Calculated properties

GW (G₀W₀@PBE) predicts that YGaAl2N4 [P-42m, No. 111] has a calculated minimum direct band gap of 3.707 eV. PET-OMat-S+D3(BJ) (machine-learned potential) predicts that Janus SnSSe [P3m1, No. 156] ((0001) plane strained biaxially by +1.6%, remaining dimensions unchanged) has an E(ε) − E(0) of 5.294 meV per atom and an avg. in-plane stress (+ = tension) of 2.110 GPa. HSE06@PBE predicts that a 2D sheet of WMo3O12 (+2% equibiaxial in-plane strain) (remark: doubtful) has an E_vac − E_CBM of 6.37 eV. PBE predicts that YGa2AlN4 [I-4m2, No. 119] has a mass density of 5.838 g/cc, an average nearest-neighbor distance of 2.040 angstrom, a unit-cell parameter a of 4.589 angstrom, a c-axis lattice parameter of 8.412 angstrom and a ⟨dNN⟩ (Ga site, 6-fold coordination) of 2.221 angstrom. PET-OMAD-S (machine-learned potential) gives SnCSi [Cm] (remark: without LO-TO splitting) a highest-frequency Γ mode without LO–TO splitting of 978 cm⁻¹. PBEsol predicts that CuBi [R-3m] has a mass density of 10.75 g/cc, an average nearest-neighbor distance of 2.762 angstrom, a unit-cell parameter a of 3.888 angstrom, a c-axis lattice parameter of 9.651 angstrom and a ⟨dNN⟩ (Bi site, 6-fold coordination) of 2.762 angstrom. PBEsol gives a 2D sheet of Re2S3Se an average nearest-neighbor distance of 2.400 angstrom, an out-of-plane distance between the outermost atoms of 3.407 angstrom, a unit-cell parameter a of 3.027 angstrom, a b-axis length of 5.693 angstrom and a ⟨dNN⟩ (Re site, 6-fold coordination) of 2.431 angstrom. GFN1-xTB (tight binding) gives HfNbZr2S8 [C222, No. 21] a density of states N(E) averaged over approximately EF ± 0.4 eV of 0.557 states/eV per atom. MACE-MPA-0 (machine-learned potential) predicts that As4O4SeTe [C2/m, No. 12] has a lowest optical-branch frequency at the BZ center (negative for an imaginary mode) of -210.3 cm⁻¹. Experimentally, SiC (cubic, beta, F-43m) has a formation enthalpy of -65.3 kJ/mol (298.15 K). rev-vdW-DF2 predicts that SiC [P-6m2, No. 187] (P-6m2 starting geometry) has an enthalpy of formation of 0.24 eV atom⁻¹. MACE-MPA-0 (machine-learned potential) predicts that Au2PbSnO4 [P-3m1, No. 164] has an enthalpy of formation of -0.84 eV atom⁻¹. PBE predicts that LiAsF6 [R-3, No. 148] has an electron effective mass of 1.28 mₑ.